First-principles data

Task: estimate the PBEsol result for Ru4IrNiAl4 in P4mm.
Answer: formation energy from the elements -0.5 eV/atom

Task: estimate the LDA result for Ga5Al2Sb7 in I-4m2 (remark: doubtful: it includes the strain energy of another functional's geometry).
Answer: formation energy from the elements -0.1 eV/atom

Q: What does SevenNet-0 (machine-learned potential) give for Ni9Ag2AuC3 in P-3m1?
A: The formation energy from the elements is 0.1 eV/atom.

Q: What does OFR2 give for tantalum iron boride (TaFeB4) in P6/mmm (remark: doubtful: it includes the strain energy of another functional's geometry)?
A: The formation energy from the elements is -0.4 eV/atom.

Task: estimate the r2SCAN result for VMo in Pmmn.
Answer: formation energy from the elements -0.1 eV/atom

Q: What does r2SCAN give for titanium vanadium oxide (TiVO3) in P21/m?
A: The formation energy from the elements is -2.8 eV/atom.

Q: What does r2SCAN+D3(BJ)-ATM give for Zr2InAl in I-4m2?
A: The formation energy from the elements is -0.4 eV/atom.

Q: What does PBEsol give for the Au-Ag-Li-Cd compound Au4Ag2Li2Cd in C2/m?
A: The formation energy from the elements is -0.3 eV/atom.

Q: What does r2SCAN give for rubidium sodium tantalum selenide (RbNa2TaSe4) in I-42m?
A: The formation energy from the elements is -1.2 eV/atom.

Task: estimate the rev-vdW-DF2 result for MnCoS2 in P-4m2.
Answer: formation energy from the elements -0.6 eV/atom

Task: estimate the r2SCAN result for φ-AgIn2.
Answer: formation energy from the elements 0.0 eV/atom

Task: estimate the r2SCAN result for the Sr-Ag-Au-Ga compound SrAg2AuGa4 in I4/mmm (remark: doubtful: it includes the strain energy of another functional's geometry).
Answer: formation energy from the elements -0.3 eV/atom

Q: What does PBEsol give for Ga2SeSi in I-42d?
A: The formation energy from the elements is -0.2 eV/atom.

Q: What does r2SCAN give for CsNbSe2Te2Tl2 in Fmm2?
A: The formation energy from the elements is -0.8 eV/atom.

Q: What does optB88-vdW give for CoCu4Pb2Se8Zn in Amm2 (remark: doubtful: it includes the strain energy of another functional's geometry)?
A: The formation energy from the elements is -0.3 eV/atom.

Q: What does MACE-MPA-0 (machine-learned potential) give for gold tin arsenide (AuSnAs) in C2?
A: The formation energy from the elements is -0.1 eV/atom.